Task: estimate the DFT-PBEsol result for a 2D slab of CdCl2.
Answer: ionization energy 7.90 eV